Computed values

compound & system & method & remark & result \\
\hline
As dangling bond with one As, one Ga and one In back-bond near the Al2O3/As-terminated In0.5Ga0.5As(001) interface & in the In0.5Ga0.5As, 0.9 Å away from interface 1 with Al2O3, top (001) face, arsenic termination & r2SCAN & one site in one model; shallow levels aren't counted & lowest-energy charge state over the entire In0.5Ga0.5As bandgap -1 e \\
bare CoSi2(111), ending in a Si-Co-Si trilayer & surface Co atom (bonded to H and 7 Si; 0.6 Å below the adsorbate-free surface's top heavy atom) beside reacted B2H6 (split into B2H5 (on Co and Si) and H (on Co)), coverage 0.91 per nm² & r2SCAN ΔSCF on r2SCAN+rVV10 geometries & its lab check passed, but had no case like this; its calibration, in a metal, may not carry over; other products may be lower & binding energy of the Co 2p3/2 photoemission line (zero at the Fermi level, calibrated using one measured line) 778.50 eV \\